Task: estimate the r2SCAN result for a substitutional C impurity at the Al site in corundum (Al2O3) (charge 0, C3 symmetry, local vibrational mode: the only one, 2-fold degenerate) (remark: its lab check passed, but had no case like this).
Answer: harmonic vibrational frequency shift on substituting ¹³C for the defect's ¹²C -29.0 cm^-1